amorphous InGaZnO4 quenched at 3 K/ps, O atom (bonded to 3 In and 1 Zn; 2.64 Å from the defect) at an O vacancy (charge +2; the missing O was bonded to 2 In and 1 Ga; nearest metals In at 2.5 Å, In at 2.6 Å, Ga at 2.6 Å, Ga at 3.2 Å and Zn at 3.2 Å) by LAK on r2SCAN geometries (remark: such values missed their lab check; a learned potential made the glass) -> ¹⁷O NMR quadrupolar coupling parameter C_Q -3.78 MHz
amorphous oxide with a metal composition of In:Ga:Zn = 4:2:3, O atom (bonded to 1 In, 1 Ga and 1 Zn; 2.97 Å from the defect) at an O vacancy holding one H (charge +1; as H on metal; the missing O was bonded to 1 In, 1 Ga and 1 Zn; nearest metals Ga at 1.9 Å, Zn at 2.3 Å, In at 2.6 Å, Zn at 3.0 Å and In at 3.5 Å) by DFT (r2SCAN) (remark: such values missed their lab check; a learned potential made the glass) -> ¹⁷O NMR quadrupolar coupling parameter C_Q -3.29 MHz, ηQ 0.75